gas-phase ligand exchange Cu(iPr-amd) + Al(CH3)3 → Cu(CH3) + Al(iPr-amd)(CH3)2, iPr-amd: N,N'-diisopropylacetamidinate / ωB97X-D3(BJ) / transition-state entropy at 298 K and 1 bar (relative to the separated reactants, singlet path, step 2 of 2) -221.9 J/(mol K) / zero-point contribution to the transition-state enthalpy (relative to the separated reactants, singlet path, step 2 of 2) 8.3 kJ/mol
CHOH on Ir(111) / rev-vdW-DF2 / shortest bond from adsorbate C to surface Ir 1.91 Å / C-H bond length within the adsorbate 1.10 Å / C-O bond length within the adsorbate 1.31 Å / O-H bond length within the adsorbate 0.99 Å
freestanding (-201)-oriented film of θ-phase Al2O3 (C2/m, 4 cation layers thick), indexing cell: 11.8 × 2.9 × 5.6 Å, adsorbates: none / r²SCAN+rVV10 (remark: not checked against measurements; the film left that phase as it relaxed, and what it became depends on the search) / mean cation Bader charge in cation layer 1 (counted from the surface, mean of both faces) 2.49 e / mean cation Bader charge in cation layer 2 (counted from the surface, mean of both faces) 2.50 e
hydroxylated (101) face of α-cristobalite SiO2 with 4.9 OH nm⁻² present as single silanols, band of the umbrella of CH3 bonded to N (4 modes per cell) at the reacting site before the step O-Hf(C5H5)(NMe2)2* → O-HfH(C5H5)(NMe2)* + MeN=CH2 (earlier: HfCp(NMe2)3 binds at O-H and loses NMe2 as HNMe2), computational cell 1.6 nm² in area / rev-vdW-DF2 (remark: such values missed their lab check in r2SCAN+rVV10) / harmonic wavenumber (intensity-weighted mean) 1405 cm-1